orthorhombic ordered AuIn0.5Ga0.5O2 [Pnnm, #58] | DFT-HSE06 | theoretical band-gap energy: 1.07 eV
tetragonal Au2 In2 Lu1 [I4/mmm, #139] | DFT-PBEsol (remark: without LO-TO splitting) | highest phonon wavenumber at q = 0 (without LO–TO splitting): 182 cm⁻¹
tetragonal Al4 Cu4 Mo3 V1 [I4mm, #107] | DFT-HSE06 | theoretical band-gap energy: 0.00 eV
Ti2Ta3WC3 [P3m1] | DFT-HSE06 | cell volume per atom: 13.1 Å³/atom
LiCuGa2Se2S2 [C2] | PET-OMat-S (machine-learned potential) | formation energy from the elements: -0.73 eV atom⁻¹
triclinic Cd4 S3 Se2 Te1 Zn2 [P1, #1] | DFT (LDA) (remark: doubtful: it includes the strain energy of another functional's geometry) | formation energy referenced to the Cmc21 phases of Cd2ZnSeTe2 and Cd2ZnSeS2: 10.53 meV/atom
FrICl2 [R-3m] | DFT-HSE06 | theoretical band-gap energy: 3.55 eV
rhombohedral Au1 Cu3 [R-3m, #166] | DFT-r2SCAN | average DOS within approximately ±0.4 eV of the Fermi level: 0.259 states/eV per atom
Cs2Ca2AsBi [P4mm] | DFT-PBEsol | CBM effective mass: 0.18 m₀
tetragonal Pd1 Ru5 Si4 Ta2 [I4/mmm, #139] | HISS | cell volume per atom: 13.4 Å³/atom
monoclinic Hg1 Mg1 S2 Se1 Zn1 [Pm, #6] | DFT-PBEsol | CBM effective mass: 0.08 m₀
trigonal S5 Sn3 Te1 [P31m, #157] | r2SCAN+D3(BJ) | bulk modulus B_0: 32 GPa
MnCuF6 [R-3] | DFT-PBEsol (remark: not the ground state) | C13: 30.93 GPa | C33: 102.6 GPa | C44: 20.04 GPa | maximum local spin moment: 2.480 μ_B | ν_H: 0.243 | longitudinal sound speed in the polycrystalline material: 3.885 km s⁻¹
trigonal As1 In3 Sb2 [P3m1, #156], at the lattice parameters of In3PSb2 | DFT-r2SCAN | lowest optical phonon frequency at Γ (imaginary shown as negative): 30.39 cm⁻¹
tetragonal Ag2 Ni2 Sb1 Sn1 [P4mm, #99], at the lattice parameters of Ag2Au2SnSb | MACE-MPA-0 (machine-learned potential) (remark: without LO-TO splitting) | highest phonon wavenumber at q = 0 (without LO–TO splitting): 129 cm⁻¹
tetragonal As1 K1 Zn1 [P4/nmm, #129] | DFT (LDA) | formation energy from the elements: -0.46 eV atom⁻¹
Rb3KS2 [P-4m2] | DFT-r2SCAN | CBM effective mass: 0.36 m₀
monoclinic ordered GeS0.5Te0.5 [Cm, #8] | DFT-r2SCAN (remark: doubtful: it relaxed to a cell whose proportions differ from the given one's by over 8%) | cell volume per atom: 25.0 Å³/atom
cubic Ag1 Ca1 Cu1 Y1 [F-43m, #216] | DFT-r2SCAN | cell volume per atom: 22.6 Å³/atom
orthorhombic ordered CsSnBrCl1.5I0.5 [Amm2, #38] | SevenNet-l3i5 (machine-learned potential) | highest Gamma-point phonon wavenumber of the calculated cell: 228.9 cm⁻¹
tetragonal Ag1 Al3 As2 Se2 [P-4m2, #115] | PET-OMAD-S (machine-learned potential) | formation energy from the elements: -0.49 eV atom⁻¹
Mo2CrMn3 [R-3m], +1% biaxial strain in the (0001) plane | DFT-PBEsol (remark: without LO-TO splitting) | highest phonon wavenumber at q = 0 (without LO–TO splitting): 354 cm⁻¹
BiSb3Se4Te2 [Cm] | optB86b-vdW (remark: doubtful: it includes the strain energy of another functional's geometry) | formation energy referenced to the R3m phases of Sb2Se2Te and Bi2Se2Te: 6.770 meV/atom
orthorhombic ordered RhCd0.5Hg1.5 [Cmmm, #65], ε_[010] = +1.5%, uniaxial | DFT-r2SCAN | average DOS within approximately ±0.2 eV of the Fermi level: 0.354 states/eV per atom | energy relative to the unstrained structure: 0.924 meV/atom | longitudinal stress in uniaxial tension (+) or compression (−): 1.156 GPa